zirconium nitride ZrN in Fm-3m, helium trapped by the zirconium vacancy, He in 6-fold N coordination
functional: DFT (r2SCAN)
remark: not checked against measurements
ZPE-uncorrected E_bind(He_i–vacancy) with attraction taken as positive: 3.34 eV
E_bind(He_i–vacancy) incl. ZPE (attraction positive): 3.39 eV

aluminum nitride AlN, zirconium–vacancy complex (Zr_Al–V_N), charge +1, spin 1/2, about Cs symmetry, nucleus: Al with 4 N at 1.88 to 1.96 Å, 4.75 Å from the atom with the most spin
functional: PBEsol on HSE06 geometries
remark: the isotropic part lacks core polarization
isotropic component of the aluminum-27 hyperfine interaction: 7.47 MHz
²⁷Al anisotropic hyperfine constant b (A∥ = a + 2b): 0.93 MHz

bare W(110), ordered monolayer of the amine C6H7N (R-NH2 → RNH2*, R = phenyl)
functional: r2SCAN+rVV10 on rev-vdW-DF2 geometries
remark: not checked against measurements; a small difference, which magnifies errors; at one density or more, a ring has leant over, and binds through its carbons
incremental reaction energy per added molecule (3.54 → 4.04 nm⁻², negative if exothermic): 0.5 eV

dissociation of adsorbed Ni(CH2CHCH2)2 into Ni(CH2CHCH2)(CH2CCH2)* and H* on Ni-terminated δ-Ni2Si(100) (lattice parameters b < a < c) bearing 13.4 Si atoms per nm², supercell area of 1.05 nm²
functional: harmonic transition-state theory on r2SCAN+rVV10//rev-vdW-DF2
remark: the same calculation in rev-vdW-DF2 missed its lab check on clean surfaces' barriers; the barrier may be far too high, as the path may not begin at the reactant's lowest pose; the surface itself rearranges; DFT didn't follow the whole path; may be too fast, as any rise to the separated fragments isn't counted
log10 of the reactive sticking coefficient at 300 °C: 0.0

EtCpH adsorbed on Ir(100), EtCpH: 1-ethylcyclopentadiene
functional: detailed balance with unit sticking on r2SCAN+rVV10//rev-vdW-DF2
remark: the same calculation in rev-vdW-DF2 missed its lab check on binding energies
desorption rate constant at 200 °C, log10(k/s⁻¹): -18.4
desorption rate constant at 300 °C, log10(k/s⁻¹): -11.9
desorption rate constant at 400 °C, log10(k/s⁻¹): -7.3

low quartz (SiO2), zirconium–copper complex (Zr_Si–Cu_i), charge +2, spin 1/2, about C1 symmetry, nucleus: O with 1 Si at 1.65 Å, 1 Zr at 2.03 Å and 1 Cu at 2.05 Å, 2.05 Å from the atom with the most spin
functional: hybrid DFT (HSE06)
PAW-sphere p spin population of the atom: 0.052 electrons

Ge in hcp Ru at the symmetric tilt grain boundary with boundary plane (20-21) and rotation axis [1-210], 0.72 nm² per solute atom
functional: DFT (r2SCAN)
remark: this method missed its lab check
E_seg at the most favorable segregation site, relative to a substitutional site in bulk Ru (negative if bound): -0.63 eV

ordinary Si–O bond near the interface between the SiO2 film and Si0.5Ge0.5(001) strained to match Si, 0.8 Å into the amorphous SiO2 from interface 1, total charge 0, reaction: Si-O + H2 → Si-H + H-O
functional: HISS + transition-state theory with a kT/h prefactor
remark: one path at one site in one model; not checked against measurements
log10 k_f (k_f in s⁻¹, ZPE-corrected) at 125 °C: -28.6
log10 k_f (k_f in s⁻¹, ZPE-corrected) at 400 °C: -11.4
log10(k_rev/s⁻¹) with zero-point energy correction at 125 °C: 4.2
log10(k_rev/s⁻¹) with zero-point energy correction at 400 °C: 8.0